Simulation summary

Compound, Space group, System, Functional, 50% quantile of the κL-weighted phonon frequency distribution for a 100 nm grain size [1/cm], 90% quantile of the κL-weighted phonon frequency distribution for a 100 nm grain size [1/cm]
tetragonal SnPtMnO₆, "P4₂nm, no. 102", T/K = 300, r2SCAN+U, 108, 223